DFT results

* Ta5MoN6 in P-6: DFT-PBEsol DOS near EF (about ±0.4 eV) 0.307 states/eV per atom, Voigt–Reuss–Hill shear modulus 165.7 GPa, E_VRH 424.9 GPa, elastic stiffness constant C11 511.9 GPa, elastic stiffness constant C12 247.4 GPa, elastic stiffness constant C13 187.1 GPa
* Mg-Al-Sc-Cd compound MgAl3Sc2Cd2 in Immm: DFT-PBEsol DOS near EF (about ±0.4 eV) 0.479 states/eV per atom
* Sr-Ag-Ga-Sn compound SrAg2GaSn in Imm2, neutral Ga_i defect, 25-atom cell: r²SCAN+SOC DOS near EF (about ±0.4 eV) 0.331 states/eV per atom
* La-Sc-Al compound LaScAl4 in Pmma: DFT (r2SCAN) DOS near EF (about ±0.4 eV) 0.513 states/eV per atom